Calculated properties

Within r²SCAN, tetragonal As₂Ba₂Mn₃O₂ [I-4m2, tetragonal] is found to have a theoretical band gap of 0.00 eV.

rhombohedral Al₃VZr₂ [R-3m, rhombohedral] was studied in r²SCAN, where its lowest optical phonon at the zone centre (negative if imaginary) equals 142.7 cm⁻¹.